Computed values

We ran ωB97M-V//PBE0-D3(BJ) on the gas-phase reaction CrF2 → CrF + F and found that its bond dissociation enthalpy (BDE) at 298 K is 497.2 kJ/mol, its ΔG (298 K, 1 bar) is 463 kJ/mol, its ΔG (500 K, 1 bar) is 440 kJ/mol and its ΔG (700 K, 1 bar) is 416 kJ/mol.
We ran ωB97M(2)//PBE0-D3(BJ) on the gas-phase reaction TaCl2(NMe2)3 → TaCl2(NMe2)2 + NMe2 (remark: not checked against measurements) and found that its bond dissociation enthalpy (BDE) at 298 K is 297.8 kJ/mol.
When the gas-phase reaction ZnFCl → ZnCl + F is calculated with ωB97M-V//PBE0-D3(BJ), the bond dissociation enthalpy (BDE) at 298 K is 502.6 kJ/mol, the ΔG (298 K, 1 bar) is 463 kJ/mol, the ΔG (500 K, 1 bar) is 435 kJ/mol and the ΔG (700 K, 1 bar) is 408 kJ/mol.
When the gas-phase reaction GeCl2(NH2Me) → GeCl2 + MeNH2 is calculated with ωB97M-V//PBE0-D3(BJ) (remark: not checked against measurements), the bond dissociation enthalpy (BDE) at 298 K is 102.4 kJ/mol, the ΔG (298 K, 1 bar) is 57 kJ/mol, the ΔG (500 K, 1 bar) is 25 kJ/mol and the ΔG (700 K, 1 bar) is -6 kJ/mol.
We ran PBE0-D3(BJ) on the gas-phase reaction Fe(triaz)2 → Fe(triaz) + triaz (triaz: 1,3-diisopropyltriazenido) (remark: not checked against measurements; a ground state's spin is unsure) and found that its bond dissociation enthalpy (BDE) at 298 K is 405.7 kJ/mol and its entropy of reaction at 298 K and 1 bar is 188 J/(mol K).
When the gas-phase reaction Pt(EtCp)2 → Pt(EtCp) + EtCp is calculated with CCSD(T)//PBE0-D3(BJ) (remark: not checked against measurements), the bond dissociation enthalpy (BDE) at 298 K is 342.1 kJ/mol.
When the gas-phase reaction MoF5(NiPr2) → MoF5 + NiPr2 is calculated with ωB97M(2)//PBE0-D3(BJ) (remark: not checked against measurements), the bond dissociation enthalpy (BDE) at 298 K is 212.3 kJ/mol.
When the gas-phase reaction PH2(NEtMe) → PH2 + NEtMe is calculated with r²SCAN-D4//PBE0-D3(BJ) (remark: not checked against measurements), the bond dissociation enthalpy (BDE) at 298 K is 244.0 kJ/mol.
We ran CCSD(T)//PBE0-D3(BJ) on the gas-phase reaction GaBr3 → GaBr2 + Br (remark: not checked against measurements) and found that its bond dissociation enthalpy (BDE) at 298 K is 344.1 kJ/mol.
When the gas-phase reaction Cu(hfac)(OH2) → Cu(hfac) + H2O (hfac: hexafluoroacetylacetonato) is calculated with PBE0-D3(BJ) (remark: this method missed its lab check), the bond dissociation enthalpy (BDE) at 298 K is 80.6 kJ/mol and the entropy of reaction at 298 K and 1 bar is 123 J/(mol K).
We ran ωB97M-V//PBE0-D3(BJ) on the gas-phase reaction TeMe(SH) → TeMe + SH (remark: not checked against measurements; spin-orbit coupling is treated only roughly) and found that its bond dissociation enthalpy (BDE) at 298 K is 215.6 kJ/mol, its ΔG (298 K, 1 bar) is 177 kJ/mol, its ΔG (500 K, 1 bar) is 150 kJ/mol and its ΔG (700 K, 1 bar) is 123 kJ/mol.
When the gas-phase reaction B(SiMe3)Cl2 → BCl2 + SiMe3 is calculated with ωB97M(2)//PBE0-D3(BJ) (remark: not checked against measurements), the bond dissociation enthalpy (BDE) at 298 K is 376.7 kJ/mol.